At the r2SCAN level, CuGaPt₂ (P4/mmm) shows an enthalpy of formation of -0.46 eV atom⁻¹.

At the r2SCAN+rVV10 level, Ga₂S₂Te (Cc) shows an average volume per atom of 24.2 Å3/atom.

At the at 0 K, r2SCAN+rVV10 level, KLaS₄Si (P2₁) shows a largest linear electro-optic coefficient at constant strain of 2.35 pm/V, a clamped n³r along the optimal direction of 24.0 pm/V and a maximum clamped EO figure of merit n³r/εr (εr in the field direction) of 1.51 pm/V.

According to HSE06, rhombohedral N₃Na has a calculated minimum vertical gap between the valence and conduction bands of 5.92 eV and a D_calc of 1.81 g/cm^3. When it is measured, the density is 1.846 g/cm³ (F5_1, trigonal).

At the r2SCAN+rVV10 fit to orders, Monte Carlo level, alpha-MnTe (P6₃/mmc) (transition: Néel) shows an antiferromagnetic ordering temperature T_N by total-energy mapping of 412 K. Experimentally, it has a Néel temperature of 310 K (α, NiAs type, approximate).

At the r2SCAN+rVV10, for the best-conducting or the mean polarisation level, CdCsIn₂ (Cmcm) shows a lowest plasmon energy ħω_p (highest-conductivity or averaged polarization) of 7.51 eV.

According to r2SCAN, Al₂As₄SnZn (I4̄) has a D_calc of 4.65 g/cm^3, an energy relative to the most stable decomposition products of 5 meV/atom and a cohesive energy Ec of 3.36 eV atom⁻¹.

At the a calculation of effective masses (r2SCAN on HSE06's structure, without spin-orbit coupling) level, La₂O₄TeTh (P4/mmm) shows an average hole effective mass (r2SCAN) of 0.67 m0, a conduction-band density of states effective mass of 0.73 m0, a smallest principal value of the conduction-band effective mass tensor of 0.65 m0, an electron effective mass in the heaviest direction of 1.17 m0, an interband spacing to the next-higher band at the electron band edge of 0.35 eV and a valence-band DOS effective mass of 4.27 m0.

According to r2SCAN, Cs2BrClF2 (I4mm) has an enthalpy of formation of -2.00 eV atom⁻¹.

At the r2SCAN level, SrAgCd (Imm2) shows an average volume per atom of 27.3 Å3/atom.

At the a calculation of effective masses (r2SCAN on HSE06's structure, without spin-orbit coupling) level, 2H-LiNbSe₂ shows a hole effective mass in the lightest direction of 0.66 m0, a mh* along the heaviest direction of 0.67 m0, a splitting between the top two valence bands at the VBM of 0.95 eV, a minimum interband spacing to the next-higher band over near-edge electron states of 0.52 eV, a closest approach in energy of the top valence band to the next lower band around the VBM of 0.56 eV and a direction-averaged effective mass of electrons or holes, whichever is heavier (r2SCAN) of 0.67 m0.

According to r2SCAN, K9Se (P-3m1) has a D_calc of 1.04 g/cm^3, an energy relative to the most stable decomposition products of 59 meV/atom, a cohesive energy Ec of 1.35 eV atom⁻¹ and a density of states at the Fermi level of 0.60 per eV per atom.